Calculated properties

When Cd5STe4 (space group Cm) is calculated with DFT-r2SCAN, the lattice parameter along the a axis is 7.869 angstrom, the cell length b is 4.543 angstrom and the lattice parameter c is 18.74 angstrom.